We ran hybrid DFT (HSE06) on Ba4TeS3 [Cmmm] and found that its calculated electronic band gap is 2.56 eV. We ran hybrid DFT (HSE06) on iron phosphate (FePO$_{4}$) [P$\bar{1}$] and found that its calculated electronic band gap is 4.11 eV. We ran hybrid DFT (HSE06) on Fe$_{3}$PdRh$_{2}$ [P4/mmm] and found that its calculated electronic band gap is 0.00 eV. We ran DFT (r2SCAN) on BiGa$_{2}$Pt$_{3}$ [Cmcm] and found that its calculated electronic band gap is 0.00 eV.